{"compound": "CoAuS2", "space_group": "R-3m", "system": "(01-15) surface, ending in half a plane of Au over S, from the bulk band edges", "method": "DFT-HSE06", "electron affinity [eV]": 4.4}
{"compound": "CuScW2O8", "space_group": "P-1", "system": "(010) surface, ending in half a plane of Cu over O, from the bulk band edges", "method": "DFT-HSE06", "electron affinity [eV]": 4.3}
{"compound": "Zr3GeO8", "space_group": "I-42m", "system": "Nb substituting for Zr (Nb_Zr), Wyck. 2a, frac. coords. 0 0 0", "method": "DFT-HSE06", "zero phonon line (hole capture at charge 0) [eV]": 3.17, "relaxation energy (hole capture at charge 0) [eV]": 0.85, "mean phonon energy (hole capture at charge 0) [meV]": 75, "lower bound on the Huang Rhys factor (hole capture at charge 0)": 11.4, "classical barrier to nonradiative capture (hole capture at charge 0) [eV]": 1.58, "emission peak if radiative (hole capture at charge 0) [eV]": 2.32}
{"compound": "Sr4SbAsO", "space_group": "I4mm", "system": "C substituting for As (C_As)", "method": "r2SCAN+rVV10 with HSE06 band edges", "emission width at 300 K (hole capture at charge -1) [eV]": 0.36}